DFT results

We ran DFT (PBE) on Pr5Co2In4 [Pbam] and found that its formation energy is -0.37 eV/atom.
We ran DFT (PBEsol) on HfO2 (hafnium(IV) oxide) [Pbcn] and found that its static dielectric constant is 21.8. Measurements on HfO2 (phase not stated) find a static permittivity of 25 (298 K).
When As4Mg2SiSn [I-4] (under biaxial strain of -3% in the (110) plane, other dimensions fixed) is calculated with HSE06 hybrid DFT, the calculated smallest direct gap is 1.934 eV.
When NaIn2 [I4/mmm] is calculated with DFT (PBEsol), the volume is 25.5 Å³/atom.